DFT results

At the PBEsol level, Ga4Ni4Ru3FeMn4 (P-43m) (uniaxial strain ε = -0.75% along [111]) shows a density of states within about 0.4 eV of the Fermi level of 0.693 states/eV per atom, a spin polarisation near the Fermi level of 48.96 %, a largest spin moment on one atom of 2.997 μB, an energy relative to the unstrained cell of 0.714 meV/atom and a uniaxial stress, positive in tension of -2.513 GPa.

At the HSE06 level, Zn2Ga3Y3N2 (R-3m) (in the Y3Sc3Zn2N2 lattice) shows a density of states within about 0.4 eV of the Fermi level of 0.505 states/eV per atom.

According to LDA, Ni2MnAs (P4/mmm) (-2.4% equibiaxial strain in (001)) has a density of states within about 0.4 eV of the Fermi level of 0.665 states/eV per atom and a largest spin moment on one atom of 2.437 μB.

According to AM05, Bi3LiO8 (C2/m) has a density of states within about 0.4 eV of the Fermi level of 0.133 states/eV per atom.